First-principles data

- tetragonal LaScSe2 [P4/mmm, #123]: MS-B86bl calculated band-gap energy 0.00 eV
- MgCdHgTe3 [P3m1]: PBEsol+D3 calculated band-gap energy 0.56 eV
- monoclinic CsRbLiSb [P2_1/m, #11]: r2SCANh calculated band-gap energy 1.76 eV
- orthorhombic Sr6SiGeO2 [Imm2, #44]: PBEsol (remark: doubtful: the gap is so narrow that the bands may be crossed or inverted) calculated band-gap energy 0.07 eV
- orthorhombic ordered Zr0.5Ti0.5Si [Amm2, #38]: HISS calculated band-gap energy 0.00 eV
- rhombohedral La2LuAlO6 [R-3, #148]: HSE06 calculated band-gap energy 6.15 eV
- Ba2CuAgCd2S5 [Cm], +1.5% biaxial strain in the (001) plane: evGW0@PBEsol calculated band-gap energy 1.70 eV
- trigonal Co2ZnGe2 [P-3m1, #164], on the lattice of Co2SiGe2: HSE06 calculated band-gap energy 0.00 eV
- orthorhombic Zr2Co2Ag [Immm, #71], -1.5% biaxial strain in the (001) plane: HSE06 (remark: doubtful: it relaxed to a cell whose proportions differ from the given one's by over 8%) calculated band-gap energy 0.00 eV
- Ba2SrAg [P4/mmm]: HSE12s calculated band-gap energy 0.00 eV
- tetragonal ScSbSe [P4/nmm, #129], +4.5% uniaxial strain along [001], other dimensions held: r2SCAN+SOC calculated band-gap energy 0.00 eV
- orthorhombic NbMo2 [Cmcm, #63], at 4 GPa: r2SCAN calculated band-gap energy 0.00 eV
- LiK2BiCl6 [R3]: HSE06 calculated band-gap energy 4.78 eV
- orthorhombic ordered Hf0.75Zr0.25N [Pmm2, #25], on the lattice of Hf3TiN4: HSE06 calculated band-gap energy 0.00 eV
- MgCuO2 [Cmme]: HSE12s calculated band-gap energy 0.00 eV
- BaYAgS2Te [Cmcm]: HSE06 calculated band-gap energy 1.58 eV